Calculated properties

With rev-vdW-DF2, we obtain for the conversion of adsorbed BH3 and adsorbed chlorine into adsorbed BH2 and adsorbed HCl on Mo(321) (remark: not checked against measurements) a ΔE of reaction with adsorbates at infinite separation of 2.14 eV.